Formula  System  Method  Remark  Result
amorphous InGaZnO₄  O atom (bonded to 1 In and 2 Ga; 2.84 Å from the defect) at an O vacancy holding two H (charge 0; as two H on metals; the missing O was bonded to 1 Ga and 3 Zn; nearest metals Zn at 1.7 Å, Zn at 1.9 Å, Zn at 2.5 Å, Ga at 3.1 Å and In at 3.4 Å)  LAK on r2SCAN geometries  such values missed their lab check; a learned potential made the glass  ¹⁷O NMR quadrupolar coupling parameter C_Q 5.46 MHz
amorphous In-Ga-Zn-O (In:Ga:Zn = 3:1:2)  O atom (bonded to 1 In and 3 Zn at 1.97 to 2.15 Å), pristine, quenched model 4  LAK on r2SCAN geometries  such values missed their lab check; a learned potential made the glass  ¹⁷O NMR quadrupolar coupling parameter C_Q 2.15 MHz
amorphous In-Ga-Zn-O (In:Ga:Zn = 2:1:1)  O atom (bonded to 3 In and 1 Zn at 2.00 to 2.26 Å), pristine, quenched model 3  r2SCAN  such values missed their lab check; a learned potential made the glass  ¹⁷O NMR quadrupolar coupling parameter C_Q 3.20 MHz; electric field gradient asymmetry parameter 0.88
amorphous In-Ga-Zn-O (In:Ga:Zn = 5:1:3)  O atom (bonded to 2 In and 2 Zn; 3.28 Å from the defect) at an O vacancy (charge 0; the missing O was bonded to 3 In and 1 Zn; nearest metals In at 1.7 Å, In at 1.8 Å, In at 2.7 Å, Zn at 2.7 Å and In at 3.6 Å)  HSE06 on r2SCAN geometries  such values missed their lab check; a learned potential made the glass  ¹⁷O NMR quadrupolar coupling parameter C_Q 2.22 MHz
amorphous Ga-Zn oxide (Ga:Zn = 1:1)  O atom (bonded to 2 Ga and 1 Zn; 3.52 Å from the defect) at an O vacancy (charge 0; the missing O was bonded to 2 Ga and 1 Zn; nearest metals Ga at 1.4 Å, Zn at 1.8 Å, Ga at 2.1 Å, Ga at 3.3 Å and Zn at 3.3 Å)  HSE06 on r2SCAN geometries  such values missed their lab check; a learned potential made the glass  ¹⁷O NMR quadrupolar coupling parameter C_Q 5.20 MHz
amorphous In-Ga-O with In:Ga = 3:1  O atom (bonded to 2 In and 1 Ga at 1.84 to 2.16 Å), pristine, quenched model 3  HSE06 on r2SCAN geometries  such values missed their lab check; a learned potential made the glass  ¹⁷O NMR quadrupolar coupling parameter C_Q 5.55 MHz
amorphous In-Ga-Zn-O (In:Ga:Zn = 3:1:1)  O atom (bonded to 4 In; 3.22 Å from the defect) at an O vacancy (charge 0; the missing O was bonded to 1 In and 3 Zn; nearest metals In at 1.2 Å, Zn at 2.0 Å, Zn at 2.4 Å, Zn at 2.8 Å and Zn at 3.3 Å)  LAK on r2SCAN geometries  such values missed their lab check; a learned potential made the glass  ¹⁷O NMR quadrupolar coupling parameter C_Q -1.51 MHz
amorphous Ga-Zn-O with Ga:Zn = 1:5  O atom (bonded to 2 Ga and 1 Zn; 2.74 Å from the defect) at an O vacancy (charge 0; the missing O was bonded to 1 Ga and 2 Zn; nearest metals Ga at 1.6 Å, Zn at 1.6 Å, Zn at 1.7 Å, Zn at 3.2 Å and Ga at 3.3 Å)  LAK on r2SCAN geometries  such values missed their lab check; a learned potential made the glass  ¹⁷O NMR quadrupolar coupling parameter C_Q 5.20 MHz
amorphous In₂O₃  O atom (bonded to 3 In at 1.97 to 2.12 Å), pristine, quenched model 4  HSE06 on r2SCAN geometries  such values missed their lab check; a learned potential made the glass  ¹⁷O NMR quadrupolar coupling parameter C_Q 5.57 MHz
amorphous In-Zn-O with In:Zn = 1:1  O atom (bonded to 2 In and 2 Zn; 2.69 Å from the defect) at an O vacancy (charge 0; the missing O was bonded to 4 In; nearest metals In at 1.7 Å, In at 2.2 Å, In at 2.3 Å, In at 2.6 Å and Zn at 3.1 Å)  r2SCAN  such values missed their lab check; a learned potential made the glass; includes a lasting rearrangement of the glass; the sign means little, as η is near 1  ¹⁷O NMR quadrupolar coupling parameter C_Q -2.58 MHz; electric field gradient asymmetry parameter 1
amorphous In-Zn oxide (In:Zn = 5:1)  O atom (bonded to 2 In and 1 Zn at 1.93 to 2.09 Å), defect-free, quenched sample 2  HSE06 on r2SCAN geometries  such values missed their lab check; a learned potential made the glass  ¹⁷O NMR quadrupolar coupling parameter C_Q 5.13 MHz
amorphous In-Ga-Zn oxide (In:Ga:Zn = 10:1:1)  O atom (bonded to 3 In and 1 Ga; 3.28 Å from the defect) at an O vacancy (charge 0; the missing O was bonded to 3 In; nearest metals In at 1.8 Å, In at 1.8 Å, In at 3.0 Å, In at 3.2 Å and In at 3.5 Å)  LAK on r2SCAN geometries  such values missed their lab check; a learned potential made the glass  ¹⁷O NMR quadrupolar coupling parameter C_Q -0.67 MHz
amorphous In-Zn-O with In:Zn = 1:3  O atom (bonded to 1 In and 3 Zn; to 2 In and 3 Zn without the defect; 3.56 Å from the defect) at interstitial H (charge -1; as a hydroxyl; nearest metals In at 2.3 Å, Zn at 2.4 Å, Zn at 2.6 Å, In at 2.7 Å and Zn at 2.7 Å)  LAK on r2SCAN geometries  such values missed their lab check; a learned potential made the glass; it may ionize in a larger cell; metals trap two of the electrons, and in HSE06 such forms are almost never as stable as charge +1  ¹⁷O NMR quadrupolar coupling parameter C_Q 0.87 MHz
amorphous Ga-Zn oxide (Ga:Zn = 2:1)  O atom (bonded to 3 Ga; 2.47 Å from the defect) at interstitial H (charge -1; as H on metal; nearest metals Ga at 1.6 Å, Ga at 1.9 Å, Ga at 2.6 Å, Zn at 2.7 Å and Zn at 3.2 Å)  LAK on r2SCAN geometries  such values missed their lab check; a learned potential made the glass; usually not the lowest form at this charge  ¹⁷O NMR quadrupolar coupling parameter C_Q 5.22 MHz
amorphous In-Ga-Zn-O (In:Ga:Zn = 4:2:3)  O atom (bonded to 2 In and 2 Zn; 2.80 Å from the defect) at an O vacancy (charge +2; the missing O was bonded to 2 In, 1 Ga and 1 Zn; nearest metals Ga at 2.0 Å, In at 2.1 Å, In at 2.5 Å, Zn at 2.6 Å and Zn at 3.2 Å)  LAK on r2SCAN geometries  such values missed their lab check; a learned potential made the glass  ¹⁷O NMR quadrupolar coupling parameter C_Q 3.11 MHz
amorphous In-Ga-Zn-O (In:Ga:Zn = 1:3:2)  O atom (bonded to 1 In and 2 Ga at 1.89 to 2.16 Å), pristine, quenched model 1  r2SCAN with semicore states  such values missed their lab check; a learned potential made the glass  ¹⁷O NMR quadrupolar coupling parameter C_Q 4.50 MHz